DFT results

Within HSE03, a 2D sheet of silver chromium thiophosphate (space group #13) (2-layer) (remark: not the ground state) is found to have a CBM depth below vacuum of 4.56 eV.
The (110) face of Tl2TeCl2Br4 (space group #12) (11.9-Å-thick slab) was studied in PBEsol, where its CBM depth below vacuum equals 4.32 eV.